Computed values

r2SCAN predicts that fcc Al Σ3 (11 11 -1)/(115) [1-10] asymmetric tilt grain boundary has a largest interstitial void radius, measured to the nearest nucleus of 2.13 Å.